Calculated properties

| compound | symmetry | method | volume-normalized absorption cross section of a small nanosphere in water (400–700 nm) [μm²/μm³] | volume-normalized absorption cross section of a small nanosphere in water (700–1350 nm) [μm²/μm³] |
|---|---|---|---|---|
| TiAl3-type Pd₃In | - | r²SCAN | 20 | 5.1 |
| K₄Ag₃Cl₁₀ | I4/mmm, tetragonal | r²SCAN+rVV10 | 12 | 42 |
| Zr₂VRh | P4/mmm, tetragonal | r²SCAN | 14 | 4.6 |
| Zr₆AuSb₂ | P6̄2m, hexagonal | r²SCAN | 16 | 4.5 |
| AuZn3 | P63/mmc | r²SCAN | 8.9 | 7.1 |
| MgIrAl₅ | P4/mmm, tetragonal | r²SCAN | 12 | 3.3 |
| Nb₅Ru₆Zn | Cmmm, orthorhombic | r²SCAN | 7.0 | 3.6 |
| full-Heusler Ru₂VGa | - | r²SCAN | 4.7 | 0.91 |
| PtTi3Te6 | R-3 | r²SCAN | 16 | 7.1 |
| PtAgZn₂ | Fm3̄m, cubic | r²SCAN | 37 | 0.98 |
| Ca₃Ir₂C | C2/c, monoclinic | r²SCAN | 15 | 6.2 |
| CoAgAl₂ | P4/mmm, tetragonal | r²SCAN | 15 | 9.0 |
| Cu₃Ag | P2₁/m, monoclinic | r²SCAN | 28 | 1.4 |
| Ba₃AuP | P2₁/m, monoclinic | r²SCAN+rVV10 | 23 | 13 |
| MgRhGe | Pnma, orthorhombic | r²SCAN | 18 | 5.2 |
| PdPt₅Ga₂ | Pbam, orthorhombic | r²SCAN | 9.8 | 3.4 |